Within WC, Au$_{3}$Cu in R-3m, No. 166 is found to have a density of states within about 0.2 eV of the Fermi level of 0.283 states/eV per atom and a mean Fermi velocity of 12.13 10⁵ m/s.
Within r2SCAN, the (100) surface of CrPtNi3 in C2/m (12.7 Å film) is found to have a density of states within about 0.2 eV of the Fermi level of 1.410 states/eV per atom.